First-principles data

With HSE06, we obtain for a H_i^0 center in ZrNbMoN3 in #164 (48-atom simulation cell, with respect to the elemental phases) (remark: doubtful: it includes the strain energy of another functional's geometry) a ΔEf of 0.26 eV. Calculations on CaAu3Sn3 in #11 with vdW-DF2 (remark: doubtful: it includes the strain energy of another functional's geometry) yield a ΔEf of -0.28 eV per atom. With HISS, we obtain for the (010) AuGaTe3 surface in #2 (6.4 Å thick film) a calculated VBM–CBM gap of 0.90 eV. With HSE06, we obtain for the (10-10) Y2HfN3 surface in #164 (8.6 Å thick film) a mean density of states in a window of roughly ±0.2 eV centred on EF of 0.255 states/eV per atom. With PBEsol, we obtain for FeGe3 in #2 (remark: without LO-TO splitting) a highest Γ-point phonon frequency of 305 cm^-1. With SevenNet-l3i5 (machine-learned potential), we obtain for Mn10FeOs in P1 a bulk modulus of 328 GPa. Calculations on Hf3Zr3FeSn2 in #189 with r²SCAN yield a ρ of 9.695 g/cm³, a mean nearest-neighbour distance of 2.816 Å, an a-axis length of 8.024 Å, a c-axis lattice parameter of 3.386 Å, an avg. distance from Zr to its 2 NNs of 2.577 Å and an avg. distance from Hf to its 2 NNs of 3.006 Å. With PBEsol, we obtain for Ni6TiSi4 in P-6m2 a mean density of states in a window of roughly ±0.4 eV centred on EF of 0.534 states/eV per atom. With r²SCAN+SOC, we obtain for the (100) Pd8SbSe2 surface in #12 (7.0 Å thick film) (remark: doubtful: it includes the strain energy of another functional's geometry) a γ_surf of 0.58 J m⁻². With TASK, we obtain for the (111) Li2PtH6 surface in #225 (11.4 Å thick film) a valence band maximum below the vacuum level of 6.63 eV. Calculations on the (100) MnNi2Cu surface in #139 (3.6 Å thick film) with HSE06 yield a total magnetic moment per atom of 1.51 Bohr magnetons per atom. With r²SCAN+SOC, we obtain for a neutral Ca vacancy in Ca2Pt3CuAl4 in P-4m2 (30-atom cell, from the pure elements) (remark: doubtful: it includes the strain energy of another functional's geometry) a ΔEf of 3.33 eV. With BLYP, we obtain for CrB-type ScSi in #63 a mean density of states in a window of roughly ±0.4 eV centred on EF of 0.569 states/eV per atom. Calculations on the (11-20) Co3Zn surface in #166 (6.3 Å thick film) with PBEsol yield a mean nearest-neighbour distance of 2.371 Å, a geometric slab thickness excluding atomic radii of 5.335 Å and a minimum nearest-neighbour distance of 2.320 Å. Calculations on the (10-11) KRuO3 surface in #166 (8.9 Å thick film) with HSE06 (remark: doubtful) yield an electron affinity (EA) of 2.89 eV. With HISS, we obtain for the (010) Cs2PbSbH surface in #11 (7.0 Å thick film) a valence band maximum below the vacuum level of 3.43 eV. With AM05, we obtain for the (110) Cs2AgFeCl6 double perovskite surface (7.1 Å thick film) (remark: not the ground state) a valence band maximum below the vacuum level of 5.66 eV. Calculations on an O_i^0 center in Ti5NbAl6 in #71 (36-atom simulation cell, with respect to the elemental phases) with SevenNet-0 (machine-learned potential) (remark: doubtful) yield a ΔEf of -3.58 eV. With r²SCAN, we obtain for Cu substituting for Ni in ZrFeNi4 in F-43m (1 in 16) a mean density of states in a window of roughly ±0.4 eV centred on EF of 0.831 states/eV per atom, a spin polarisation of the electronic states near the Fermi level of -52.19 %, a total magnetic moment per cell of 15.86 μ_B and a maximum atom-resolved spin moment of 3.167 μ_B. With r²SCAN+rVV10, we obtain for a B_Sn center in 4H-SnS2 in #186 (substitution level 1/8) a substitution energy E_sub of 2.88 eV. Calculations on Zr4CoPd in #124 with EAM (force field) yield a C44 of 36.37 GPa, a Poisson's ratio from the Hill-averaged bulk and shear moduli of 0.411, an aggregate compressional wave velocity VP of 4.625 km/s, a transverse elastic wave velocity in the polycrystal of 1.799 km/s and a ΘD (elastic) of 224.9 K. Calculations on the (10-11) surface of PtAg2 in P-3m1 (9.2 Å film) with r²SCAN yield a mean nearest-neighbour distance of 2.755 Å, a geometric slab thickness excluding atomic radii of 8.527 Å and a minimum nearest-neighbour distance of 2.680 Å. Calculations on the (110) HfZrMoIr surface in #216 (9.2 Å thick film) with HSEsol+SOC (remark: doubtful: it includes the strain energy of another functional's geometry) yield a γ_surf of 2.70 J m⁻². With PBEsol, we obtain for Co4Pd3 in #156 a ΔEf of 0.10 eV per atom. Calculations on La5Rh2Ge in Fmmm with r²SCAN yield an a-axis length of 11.36 Å, a lattice parameter b of 11.36 Å and a c-axis lattice parameter of 13.57 Å. Calculations on an In_Ni center in Sr3NiIrO6 in #167 (substitution level 1/4) with r²SCAN yield an a-axis length of 9.574 Å, a c-axis lattice parameter of 11.30 Å, a ⟨d⟩ from the doped site to its 6 NNs of 2.211 Å and a relative variation of the volume per atom of 1.356 %. Calculations on Cr substituting for Ni in Ni in Fm-3m (1 in 27) with r²SCAN yield an a-axis length of 3.487 Å, a ⟨d⟩ from the doped site to its 12 NNs of 2.470 Å and a relative variation of the volume per atom of 0.951 %. Calculations on a (100) thin film of Au2Ag3 (approx. thickness 10 Å, Cu instead of the outermost Ag) with HSE06 (remark: doubtful) yield a mean density of states in a window of roughly ±0.2 eV centred on EF of 0.223 states/eV per atom. Calculations on Sc2Ge in #129 with PBEsol yield a ΔEf of -0.73 eV per atom. With r²SCAN, we obtain for the (111) PdZn3 surface in #221 (8.8 Å thick film) a calculated VBM–CBM gap of 0.00 eV. With TM, we obtain for Cr4Fe in #12 a mean density of states in a window of roughly ±0.2 eV centred on EF of 0.858 states/eV per atom, a spin polarisation of the electronic states near the Fermi level of 19.83 % and a maximum atom-resolved spin moment of 1.757 μ_B. With MVS, we obtain for MgSc4Al5 in #123 a mean density of states in a window of roughly ±0.2 eV centred on EF of 0.457 states/eV per atom.